Computed values

[MACE-MPA-0 (machine-learned potential)] trigonal PtPdNi2Si2 (space group P3m1) (remark: without LO-TO splitting): highest optical phonon frequency at Γ = 347 cm-1
[PET-MAD-S 1.6 (machine-learned potential)] trigonal MoSi3C4 (space group P3m1) (remark: without LO-TO splitting): highest optical phonon frequency at Γ = 838 cm-1